Simulation summary

PtPd2Cr (I-4m2, No. 119) by r2SCAN -> plasma frequency 4.20 eV, root-mean-square Fermi velocity 3.41 ×10⁵ m/s, ρ·λ 10.5 ×10⁻¹⁶ Ω m², ħω_p,min 3.09 eV, max. plasma freq. 4.65 eV, product of resistivity and electron mean free path along the most favourable axis 8.86 ×10⁻¹⁶ Ω m²
ScNi9Ge2 (P4/mmm) by r2SCAN -> plasma frequency 2.61 eV, root-mean-square Fermi velocity 2.26 ×10⁵ m/s, ρ·λ 19.3 ×10⁻¹⁶ Ω m², ħω_p,min 2.41 eV, max. plasma freq. 2.71 eV, product of resistivity and electron mean free path along the most favourable axis 17.5 ×10⁻¹⁶ Ω m²
Zn4PtSc (P6/mmm, No. 191) by r2SCAN -> plasma frequency 5.02 eV, root-mean-square Fermi velocity 6.04 ×10⁵ m/s, ρ·λ 13.0 ×10⁻¹⁶ Ω m², ħω_p,min 4.95 eV, max. plasma freq. 5.15 eV, product of resistivity and electron mean free path along the most favourable axis 12.7 ×10⁻¹⁶ Ω m²
ZnMg2La (Cmcm, No. 63) by r2SCAN -> plasma frequency 3.40 eV, root-mean-square Fermi velocity 3.93 ×10⁵ m/s, ρ·λ 18.1 ×10⁻¹⁶ Ω m², ħω_p,min 2.85 eV, max. plasma freq. 3.84 eV, product of resistivity and electron mean free path along the most favourable axis 15.0 ×10⁻¹⁶ Ω m²
InCo2Ta2 (P4/mbm, No. 127) by r2SCAN -> plasma frequency 2.29 eV, root-mean-square Fermi velocity 3.32 ×10⁵ m/s, ρ·λ 32.6 ×10⁻¹⁶ Ω m², ħω_p,min 1.67 eV, max. plasma freq. 3.19 eV, product of resistivity and electron mean free path along the most favourable axis 17.3 ×10⁻¹⁶ Ω m²
In2RuSc (Cmcm, No. 63) by r2SCAN -> plasma frequency 3.63 eV, root-mean-square Fermi velocity 4.95 ×10⁵ m/s, ρ·λ 19.3 ×10⁻¹⁶ Ω m², ħω_p,min 3.29 eV, max. plasma freq. 3.83 eV, product of resistivity and electron mean free path along the most favourable axis 18.0 ×10⁻¹⁶ Ω m²
La3Au2Sn4 (C2/m) by r2SCAN -> plasma frequency 2.51 eV, root-mean-square Fermi velocity 3.51 ×10⁵ m/s, ρ·λ 30.2 ×10⁻¹⁶ Ω m², ħω_p,min 1.98 eV, max. plasma freq. 3.09 eV, product of resistivity and electron mean free path along the most favourable axis 22.2 ×10⁻¹⁶ Ω m²
Pt5CdAs (P4/mmm) by r2SCAN -> plasma frequency 4.40 eV, root-mean-square Fermi velocity 5.40 ×10⁵ m/s, ρ·λ 15.5 ×10⁻¹⁶ Ω m², ħω_p,min 4.29 eV, max. plasma freq. 4.46 eV, product of resistivity and electron mean free path along the most favourable axis 15.4 ×10⁻¹⁶ Ω m²
Ag3Li4RbCl12 (Im-3, No. 204) by r2SCAN -> plasma frequency 0.29 eV, root-mean-square Fermi velocity 0.25 ×10⁵ m/s, ρ·λ 156 ×10⁻¹⁶ Ω m², transport spin polarization 100 %
Au4Ag2Pd (Cmmm, No. 65) by r2SCAN -> plasma frequency 7.44 eV, root-mean-square Fermi velocity 10.7 ×10⁵ m/s, ρ·λ 10.1 ×10⁻¹⁶ Ω m², ħω_p,min 7.05 eV, max. plasma freq. 7.65 eV, product of resistivity and electron mean free path along the most favourable axis 9.31 ×10⁻¹⁶ Ω m²
CrCoI6 (C2/c, No. 15) by r²SCAN+U+rVV10 -> plasma frequency 1.00 eV, root-mean-square Fermi velocity 1.19 ×10⁵ m/s, ρ·λ 65.1 ×10⁻¹⁶ Ω m², ħω_p,min 0.86 eV, max. plasma freq. 1.09 eV, product of resistivity and electron mean free path along the most favourable axis 55.9 ×10⁻¹⁶ Ω m²
PdV3N (Cmcm, No. 63) by r2SCAN -> plasma frequency 1.77 eV, root-mean-square Fermi velocity 1.50 ×10⁵ m/s, ρ·λ 26.0 ×10⁻¹⁶ Ω m², ħω_p,min 1.44 eV, max. plasma freq. 2.12 eV, product of resistivity and electron mean free path along the most favourable axis 19.3 ×10⁻¹⁶ Ω m²
CaY4Te5 (I4/m) by r²SCAN+rVV10 -> plasma frequency 4.53 eV, root-mean-square Fermi velocity 6.78 ×10⁵ m/s, ρ·λ 17.3 ×10⁻¹⁶ Ω m², ħω_p,min 4.22 eV, max. plasma freq. 5.08 eV, product of resistivity and electron mean free path along the most favourable axis 14.5 ×10⁻¹⁶ Ω m²
Rh3TiHf2 (Immm, No. 71) by r2SCAN -> plasma frequency 3.49 eV, root-mean-square Fermi velocity 4.25 ×10⁵ m/s, ρ·λ 18.5 ×10⁻¹⁶ Ω m², ħω_p,min 2.51 eV, max. plasma freq. 3.98 eV, product of resistivity and electron mean free path along the most favourable axis 15.0 ×10⁻¹⁶ Ω m²
RhLaSi2 (P2_1/m, No. 11) by r2SCAN -> plasma frequency 2.69 eV, root-mean-square Fermi velocity 2.79 ×10⁵ m/s, ρ·λ 22.0 ×10⁻¹⁶ Ω m², ħω_p,min 2.31 eV, max. plasma freq. 2.97 eV, product of resistivity and electron mean free path along the most favourable axis 19.5 ×10⁻¹⁶ Ω m²
Ga2ZnPtLa (Imm2, No. 44) by r2SCAN -> plasma frequency 5.03 eV, root-mean-square Fermi velocity 6.65 ×10⁵ m/s, ρ·λ 13.4 ×10⁻¹⁶ Ω m², ħω_p,min 4.47 eV, max. plasma freq. 5.34 eV, product of resistivity and electron mean free path along the most favourable axis 11.7 ×10⁻¹⁶ Ω m²
Cu3Rh4Sb (I4/mmm, No. 139) by r2SCAN -> plasma frequency 4.31 eV, root-mean-square Fermi velocity 3.03 ×10⁵ m/s, ρ·λ 9.64 ×10⁻¹⁶ Ω m², ħω_p,min 4.20 eV, max. plasma freq. 4.51 eV, product of resistivity and electron mean free path along the most favourable axis 9.30 ×10⁻¹⁶ Ω m²
Pd12AgBi3 (P4/mmm) by r2SCAN -> plasma frequency 2.23 eV, root-mean-square Fermi velocity 3.43 ×10⁵ m/s, ρ·λ 37.3 ×10⁻¹⁶ Ω m², ħω_p,min 1.96 eV, max. plasma freq. 2.35 eV, product of resistivity and electron mean free path along the most favourable axis 34.0 ×10⁻¹⁶ Ω m²
Zn4CuRh (Cmcm, No. 63) by r2SCAN -> plasma frequency 5.57 eV, root-mean-square Fermi velocity 6.66 ×10⁵ m/s, ρ·λ 11.1 ×10⁻¹⁶ Ω m², ħω_p,min 5.11 eV, max. plasma freq. 6.10 eV, product of resistivity and electron mean free path along the most favourable axis 9.37 ×10⁻¹⁶ Ω m²
Cu8K3Se6 (C2/m, No. 12) by r2SCAN -> plasma frequency 1.55 eV, root-mean-square Fermi velocity 2.39 ×10⁵ m/s, ρ·λ 51.7 ×10⁻¹⁶ Ω m², ħω_p,min 0.49 eV, max. plasma freq. 2.22 eV, product of resistivity and electron mean free path along the most favourable axis 27.6 ×10⁻¹⁶ Ω m²
Al7Cu2Ba3 (R-3m, No. 166) by r2SCAN -> plasma frequency 4.19 eV, root-mean-square Fermi velocity 5.85 ×10⁵ m/s, ρ·λ 17.2 ×10⁻¹⁶ Ω m², ħω_p,min 4.13 eV, max. plasma freq. 4.31 eV, product of resistivity and electron mean free path along the most favourable axis 16.1 ×10⁻¹⁶ Ω m²
Hf4C3P (R-3m, No. 166) by r2SCAN -> plasma frequency 4.19 eV, root-mean-square Fermi velocity 8.37 ×10⁵ m/s, ρ·λ 23.6 ×10⁻¹⁶ Ω m², ħω_p,min 1.73 eV, max. plasma freq. 4.98 eV, product of resistivity and electron mean free path along the most favourable axis 16.8 ×10⁻¹⁶ Ω m²
BaMgAg2Au (Imm2) by r2SCAN -> plasma frequency 4.53 eV, root-mean-square Fermi velocity 6.28 ×10⁵ m/s, ρ·λ 16.9 ×10⁻¹⁶ Ω m², ħω_p,min 4.32 eV, max. plasma freq. 4.79 eV, product of resistivity and electron mean free path along the most favourable axis 15.9 ×10⁻¹⁶ Ω m²
Al3Au4CuCa2 (P-4m2, No. 115) by r2SCAN -> plasma frequency 5.43 eV, root-mean-square Fermi velocity 7.28 ×10⁵ m/s, ρ·λ 12.6 ×10⁻¹⁶ Ω m², ħω_p,min 4.10 eV, max. plasma freq. 5.99 eV, product of resistivity and electron mean free path along the most favourable axis 10.2 ×10⁻¹⁶ Ω m²